[PBEsol on HSE06 geometries] α-quartz O₂Si (P3₂21), point defect Kᵢ, charge 0, spin 1/2, about C1 symmetry, nucleus: Si with 4 O at 1.68 to 1.75 Å, with the most spin (remark: this charge is never the stable one): spin density integrated over the atom's Voronoi cell = 0.528 electrons
[HSE] diamond cubic Si, Ga_{Si}-S_{Si} pair, minimum-energy configuration at every charge state: (+1/0) charge transition level above the VBM = 0.95 eV, shift per unit pressure of the (+1/0) defect level measured from the valence band edge, ET − EV = -6 meV/GPa, pressure coefficient of EC − ε(+1/0) = -12 meV/GPa
[r2SCAN with semicore states] amorphous In-Ga-O with In:Ga = 3:1, O atom (bonded to 3 In and 1 Ga at 1.98 to 2.32 Å), non-defective cell, melt-quench realization 6 (remark: such values missed their lab check; a learned potential made the glass): C_Q(¹⁷O) = 3.05 MHz
[HSE] W on Hf's site near the interface of monoclinic HfO2(001) on amorphous SiO2, d = 1.1 Å from interface 2 into the monoclinic HfO₂ layer, site with 7 O nearest neighbours (remark: one site in one model; this method missed its lab check): (+1/0) charge transition level above the a-SiO₂ VBM = 4.36 eV, Ec − E(+1/0), amorphous SiO₂ = 3.11 eV, (0/-1) charge transition level above the VBM of monoclinic HfO₂ = 5.13 eV, (0/-1) charge transition level below the CBM of monoclinic HfO₂ = 0.55 eV, (0/-1) charge transition level above the a-SiO₂ VBM = 5.74 eV, Ec − E(0/-1), amorphous SiO₂ = 1.74 eV
[transition-state theory on PBEsol with r2SCAN+rVV10's prefactor] a single Al adatom on Ta(100) (remark: the same calculation in r2SCAN+rVV10 missed its lab check on barriers): hopping rate per path in the easiest direction at 25 °C = 1.1e-10 s⁻¹, hopping rate per path in the easiest direction at 100 °C = 4.3e-06 s⁻¹, hopping rate per path in the easiest direction at 250 °C = 0.73 s⁻¹, hopping rate per path in the easiest direction at 400 °C = 580 s⁻¹
[r²SCAN] zincblende InP (F4̄3m), P_{In}-P_{In} pair, charge +2, Cs symmetry, local vibrational mode: the 6th highest of 12 found about its light atoms, mostly of atoms other than the defect's P and P, in a phonon gap (remark: the defect has a further local mode, which wasn't calculated; further local modes may be missing; may depend on the cell's size and k-points): fraction of the mode's kinetic energy on one P atom 2.25 Å from the defect P (larger fraction of 2 such atoms) = 0.30, fraction of the mode's kinetic energy on one P atom 2.29 Å from the defect P (larger fraction of 2 such atoms) = 0.22, kinetic energy distribution (KED) fraction of the mode for P at 2.29 Å from the defect P (lower-share atom of 2) = 0.17, kinetic energy distribution (KED) fraction of the mode for P at 2.25 Å from the defect P (lower-share atom of 2) = 0.06, fraction of the mode's kinetic energy on one P atom 2.28 Å from the defect P (larger fraction of 2 such atoms) = 0.05, kinetic energy distribution (KED) fraction of the mode for P at 2.28 Å from the defect P (lower-share atom of 2) = 0.05
[r2SCAN+rVV10] layered hexagonal (held flat) GaN with Sr on 12.5% of the cation sites and Zr on 12.5% of the cation sites, stress-free, one quasi-random Ga36Sr6Zr6N48 cell: mean Bader charge on Ga atoms = 1.64 e, mean Bader charge on Zr atoms = 2.33 e, mean Bader charge on Sr atoms = 1.42 e, mean Bader charge on N atoms = -1.70 e
[ωB97M-V/SMD//B3LYP-D4 with no outer waters] solution-phase reaction [Ta(HPO₄)(OH)₄(H₂O)]⁻ + H₃PO₄ ⇌ [Ta(HPO₄)(H₂PO₄)(OH)₃]⁻ + 2 H₂O in water, ligand, in any protonation state: phosphate (remark: not checked against measurements, and ωB97M-V/SMD's mean absolute error on binding constants is 9.3 log units): log Keq at 25 °C = 8.6, ΔrG⦵(25 °C) = -49.0 kJ mol⁻¹
[r2SCAN+rVV10] shorted parallel-plate capacitor made of (0001)-oriented WZ Al₀.₆₇Sc₀.₃₃N and (111)-oriented, titanium-terminated TiN electrodes, 8 cation planes thick, ordered alloy with zigzag chains of the rarer cation, rock-salt TiN strained to fit the film, abrupt single-domain model, with 1/3 H added for each outermost cation at its top interface (remark: not checked against measurements; the electrode is strained by up to 5.6%; such voltages were far off in lab checks, mostly with the wrong sign): built-in voltage (ΦBn,top − ΦBn,bottom)/q at D = 0 = -0.13 V
[TASK] H at an interstitial site near the interface between (001)-oriented bixbyite In₂O₃ and an amorphous Al₂O₃ overlayer, interface 1, 2.1 Å deep in bixbyite In₂O₃, binds 1 O when in charge state +1 and 1 In when in charge state -1 (remark: one site in one model; a metastable level in HSE06; not converged with the cell's size; the same calculation in HSE06 missed its lab check): thermodynamic charge transition level ε(0/-1) above the valence-band maximum of bixbyite In₂O₃ = 1.53 eV
[ωB97M-V/C-PCM//B3LYP-D4] the aqueous cleavage of the Si-Si bond of SiH(OSiH3)2-SiH3 (a cluster model of silicon's native oxide) by NH2O⁻, 3 further explicit waters, etchant at 1 mol/L, associative path (remark: this method missed its lab check): free energy of the pre-reaction complex with respect to the isolated reactants at 25 °C = 26.2 kJ mol⁻¹, free energy of intermediate 1 (adduct) at 25 °C with respect to the separated reactants = -25.8 kJ mol⁻¹, Gibbs free energy ΔG at 25 °C of the second transition state, in which the Si–Si bond breaks, referenced to infinitely separated reactants = -3.1 kJ mol⁻¹, G(INT2) − G(separated reactants) at 25 °C (bond broken, new group on the center) = -19.6 kJ mol⁻¹, Gibbs free energy of TS3 (H transfer) relative to the separated reactants at 25 °C = 3.9 kJ mol⁻¹, ΔGPC relative to isolated reactants (T = 25 °C) = -133.7 kJ mol⁻¹
[r²SCAN] BAs (F-43m), under a constant hydrostatic pressure of 4 GPa, in shear on (111) along [11-2], other stresses relaxed, stress and strain counted from the hydrostatic state: d(B–As) of the most stretched bond at shear strain γ = 0% = 2.054 Å, d(B–As) of the most stretched bond at shear strain γ = 1.4% = 2.054 Å, d(B–As) of the most stretched bond at shear strain γ = 3.5% = 2.055 Å, d(B–As) of the most stretched bond at shear strain γ = 7% = 2.060 Å, d(B–As) of the most stretched bond at shear strain γ = 10.5% = 2.066 Å, d(B–As) of the most stretched bond at shear strain γ = 14% = 2.076 Å
[r2SCAN-D4/SMD//B3LYP-D4] cleavage of the Si-C bond in SiF₃-CH₂OH by aqueous HF₂⁻, a cluster model for as-deposited and plasma-treated low-k dielectrics, 3 additional explicit H₂O, etchant at 1 mol L⁻¹, associative reaction path (remark: this method missed its lab check; the change with temperature is unreliable): log10 of the Eyring rate constant per bond (s⁻¹) at 80 °C and 1 M etchant = -1.3
[optB88-vdW//rev-vdW-DF2] reaction Ru(EtCp)(dmpd)* → Ru(EtCp)* + dmpd* on Ru(10-15) precovered with 5.9 CO per nm², 1.69 nm² cell, dmpd: 2,4-dimethylpentadienyl (remark: the same calculation in rev-vdW-DF2 missed its lab check on clean surfaces' barriers; the barrier may be too high, as the path starts above the reactants' lowest state; only an estimate, as no saddle converged): reaction barrier measured from the adsorbed reactant = 0.32 eV
[DD-PBE0 on HSE06 geometries] θ-Al2O3 (C2/m), Ga on Al's site next to a vacancy of O, charge -1, spin 1/2, on the Al site with 4 O at a mean 1.77 Å and the O site with 3 Al at a mean 1.79 Å, about C1 symmetry, nucleus: O with 4 Al at 1.79 to 2.03 Å, 2.03 Å from the atom with the most spin: ¹⁷O isotropic hyperfine coupling constant = -63.1 MHz, anisotropic part b of the ¹⁷O hyperfine interaction (A∥ = a_iso + 2b) = -5.65 MHz, ¹⁷O quadrupole coupling constant = -1.30 MHz, spin density integrated over the atom's Voronoi cell = 0.053 electrons
[LAK on r2SCAN geometries] a-InGaZnO (In:Ga:Zn = 1:2:1), metal with a share of the trapped electrons at an O vacancy (charge 0) (remark: such values missed their lab check, which had only other elements; a learned potential made the glass; some sites include a lasting rearrangement of the glass): average absolute ¹¹⁵In quadrupole coupling constant C_Q over 17 sites occupied by In = 292 MHz, min abs(C_Q) for ¹¹⁵In over 17 sites where that atom is In = 93 MHz, ¹¹⁵In C_Q magnitude (max. of 17 In sites) = 403 MHz, spread (1 s.d.) in the absolute value of the nuclear quadrupole coupling constant C_Q of ¹¹⁵In among 17 sites where the atom is indium = 86 MHz, mean abs(C_Q) of ¹¹⁵In bonded to 3 O (3 sites) = 376 MHz, mean abs(C_Q) of ¹¹⁵In bonded to 4 O (10 sites) = 311 MHz
[HISS] wurtzite AlN, point defect Au_{Al}, net magnetization 2 μB (q = +2), 3 μB (q = +1) (remark: a lower electronic state was found; one vibration describes it poorly; such values missed their lab check): SHR in charge state +2, from the geometry of charge state +1 = 19, energy of the effective phonon mode at charge +2, 1D configuration coordinate for the +2/+1 transition = 36 meV, SHR in charge state +1, from the geometry of charge state +2 = 39, energy of the effective phonon mode at charge +1, 1D configuration coordinate for the +2/+1 transition = 53 meV, emission FWHM at 0 K for electron capture in charge state +2 = 0.48 eV
[rev-vdW-DF2] uncovered (110) face of molybdenum, band of the symmetric Mo-C stretch of C bonded to three Mo and O (one mode per cell) at the reacting site after the step W(CO)6 → W(CO)5* + CO*, cell covering 1.1 square nanometres (remark: not checked against measurements; the product may have lower forms): integrated IR absorption intensity per cell, polarised along the surface normal = 0.0 km/mol
[r²SCAN] CW (P6̄m2), point defect Pᵢ, another low-energy configuration, P with 3 neighboring C, 1.68 Å from the closest C site of the perfect crystal: P LVM energy (lowest of 3 modes, fixed host) = 64 meV, second-lowest of the three local vibrational mode energies of P (host atoms fixed) = 73 meV, highest P vibrational frequency ħω in the rigid-lattice approximation = 73 meV
[binary-encounter-Bethe (BEB) theory on G0W0 levels//ωB97X-D3(BJ)] gaseous SeHF, name: fluorohydridoselenium (remark: not checked against measurements): total electron-impact ionization cross section at 70 eV = 5.42 Å², total electron-impact ionization cross section at 100 eV = 5.34 Å², total electron-impact ionization cross section at 200 eV = 4.35 Å², total electron-impact ionization cross section at 500 eV = 2.61 Å², total electron-impact ionization cross section at 1000 eV = 1.60 Å²
[RPBE//rev-vdW-DF2] *CCHCHCC → *CHCC + *CHC on the Si-terminated (110) facet of Mo₅Si₃: reaction barrier measured from the adsorbed reactant = 1.91 eV
[optB88-vdW//rev-vdW-DF2] adsorbed SiH₃SiH₂ on the Si-terminated (110) surface of Mo₃Si at a preadsorbed Si coverage of 14.8 atoms nm⁻², 1.35 nm² of surface per periodic cell (remark: the same calculation in rev-vdW-DF2 missed its lab check on clean surfaces; the layer has a lower arrangement that the search missed): formation energy relative to SiH₄(g) and H₂(g) = -0.70 eV
[r²SCAN] hexagonal La₂O₃, Al_{La}-Ge_{La} pair, charge -1, C1 but nearly Cs symmetry, local vibrational mode: the 4th highest of 4: KE(defect Al)/KE(mode) = 0.25, squared amplitude of the normalised mass-weighted eigenvector on one O atom at a distance of 1.83 Å from the defect Al = 0.22, squared amplitude of the normalised mass-weighted eigenvector on one O atom at a distance of 1.81 Å from the defect Al = 0.20, squared amplitude of the normalised mass-weighted eigenvector on one O atom at a distance of 1.79 Å from the defect Al = 0.09, squared amplitude of the normalised mass-weighted eigenvector on one O atom at a distance of 1.77 Å from the defect Al = 0.03, inclination to the c axis of the motion of the aluminum atom in the defect = 36 °
[RPBE//rev-vdW-DF2] reaction TiCpCl3* + SiH3* → TiCpCl2* + SiH3Cl* on Si/Ti-terminated Ti5Si3(0001) (remark: the program warned about an electronic state): activation barrier with respect to the separately adsorbed reactants = 2.37 eV